Computed values

the 180° domain wall on (010) in polar orthorhombic (Pca21) ZrO2 (with the tetragonal pattern reversed and the polar layers in register, which is locally Pbca, at -1% biaxial strain across the polar axis) was studied in r2SCAN+rVV10, where its mean Zr bond length in the bulk-like region of a domain equals 2.151 Å, its average zirconium bond length at the domain wall equals 2.149 Å and its average bond distance around Zr in the transition state of domain-wall migration equals 2.139 Å.